Computed values

4H-SiC, Mg_Si-C_Si complex, hk configuration on the Si sublattice, M = 2 μB (q = 0) and 1 μB (q = -1), metastable geometry in the -1 charge state | HISS + one-dimensional multiphonon theory with HSE06 coupling (remark: the spin is unsure; from an extrapolated curve; near or past the s-wave limit, so it only shows fast capture; such values missed their lab check badly, and real capture can be far faster) | direct non-radiative multiphonon capture cross-section for holes at 300 K, defect initially in charge state -1 1.9e-14 cm²